1. triclinic TlBiMn2Cl8 (P-1): r2SCAN+U+rVV10 nearest neighbours (Mn–Cl) 2.42 Å, nearest neighbours (Bi–Cl) 2.70 Å, nearest neighbours (Tl–Cl) 3.08 Å
2. monoclinic Ti4RuS8 (C2/m): r2SCAN shear modulus 58.4 GPa, Young's modulus 143 GPa, Poisson ratio 0.22, density 3.99 g/cm³, hydrostatic bulk modulus 85.0 GPa, universal anisotropy index 0.09
3. tetragonal HoPd2Si2 (I4/mmm): r2SCAN (remark: metallic, and in good metals electrons carry most of the heat) bulk over shear modulus 2.49, longitudinal sound speed 5.08 km/s, transverse sound speed 2.60 km/s, mean sound speed 2.91 km/s, Debye temperature 339 K, minimum lattice thermal conductivity 0.87 W/(m K)
4. tetragonal KAlPo2 (I4/mcm): r2SCAN+rVV10 electron effective mass 0.31 electron masses
5. Bi-2234 (Sr2Ca3Bi2Cu4O12): r2SCAN states at Fermi level with spin-orbit coupling 0.11 per eV per atom
6. CaAg3Zn2 (P63/mmc): r2SCAN interband ε2 (3 eV) 3.0, interband ε2 (5 eV) 3.3
7. monoclinic Rh2Ge3 (C2/m): r2SCAN plasma frequency 3.73 eV, rms Fermi velocity 5.02 ×10⁵ m/s, resistivity times mean free path 18.9 ×10⁻¹⁶ Ω m², lowest plasma frequency 2.88 eV, highest plasma frequency 4.18 eV, resistivity times mean free path along best axis 14.5 ×10⁻¹⁶ Ω m²
8. Sc2NbFe9 (R-3m): r2SCAN field gradient Vzz (Sc) 0.75 ×10²¹ V/m², field gradient's asymmetry (Sc) 0.00, quadrupole coupling size (Sc) 3.97 MHz, highest NQR line (Sc) 0.851 MHz, field gradient Vzz (Nb) 8.12 ×10²¹ V/m², field gradient's asymmetry (Nb) 0.00
9. trigonal FrAl(SO4)2 (P-3): r2SCAN nearest neighbours (S–O) 1.45 Å, nearest neighbours (Al–O) 1.89 Å, nearest neighbours (Fr–O) 3.15 Å
10. rhombohedral CoC34O4 (R-3m): r2SCAN+rVV10 field gradient Vzz (Co) 17.4 ×10²¹ V/m², field gradient's asymmetry (Co) 0.00, quadrupole coupling size (Co) 177 MHz, highest NQR line (Co) 37.8 MHz
11. orthorhombic TaNb5Ru6 (Cmmm): r2SCAN states at the Fermi level 0.88 per eV per atom
12. monoclinic Rb3TlS3 (C2/m): r2SCAN+rVV10 energy above hull 0.0 meV/atom, cohesive energy 3.08 eV/atom, density 3.90 g/cm³, formation energy with spin-orbit coupling -1.064 eV/atom
13. orthorhombic CaYNi2 (Amm2): r2SCAN interband ε2 (3 eV) 12, interband ε2 (5 eV) 3.7
14. tetragonal Sr2Pt4SnAs3 (P-4m2): r2SCAN mean Bader basin volume (Sr) 18.0 Å³, mean Bader basin volume (Pt) 23.7 Å³, mean Bader basin volume (Sn) 19.7 Å³, mean Bader basin volume (As) 19.0 Å³
15. pyroxmangite (MnSiO3): HSE06 calculated least direct gap 4.34 eV
16. BiIn2S4 (Imma): r2SCAN+rVV10 colour CIELAB (L*) 56, colour CIELAB (a*) 1, colour CIELAB (b*) -7, colour CIELAB (C*) 7
17. tetragonal Ca2Cu3Zn4Al (P-4m2): r2SCAN formation energy -0.20 eV per atom
18. orthorhombic BaAu (Cmcm): r2SCAN unscreened plasma energy of free electrons 4.18 eV, least unscreened plasma energy over polarisations 3.31 eV, lowest plasmon 7.12 eV, plasmonic quality −ε1/ε2 at 633 nm 0.68, sunlight absorbed by an opaque piece 47 %, daylight through a 10 nm film 62 %
19. orthorhombic CaIn4Ga2 (Cmmm): r2SCAN interband ε2 (0.5 eV) 110, interband ε2 (0.75 eV) 98, interband ε2 (1 eV) 63, interband ε2 (1.25 eV) 43, interband ε2 (1.5 eV) 38, interband ε2 (2 eV) 27
20. tetragonal CdAlRhS4 (P4_122): r2SCAN mean Bader charge (Cd) 0.92 e, mean Bader charge (Al) 2.34 e, mean Bader charge (Rh) 0.65 e, mean Bader charge (S) -0.98 e
21. triclinic LuPSe4 (P-1): r2SCAN+rVV10 shifted to the HSE06 gap refractive index at long wavelengths 2.56, electronic permittivity 6.55, refractive index at 589 nm 2.79, birefringence at long wavelengths 0.236, birefringence at 589 nm 0.310, onset of direct absorption at 1 per μm 2.38 eV
22. orthorhombic C5H4O3 (P2_12_12_1): r2SCAN+rVV10 nearest neighbours (C–H) 1.08 Å, nearest neighbours (C–O) 1.20 Å, nearest neighbours (C–C) 1.33 Å
23. monoclinic NaGeNbO5 (P2_1/c): HSE06 calculated least direct gap 4.88 eV, calculated band gap with spin-orbit coupling 4.88 eV
24. triclinic C12H8ClNO5S (P-1): HSE06 calculated band gap 3.22 eV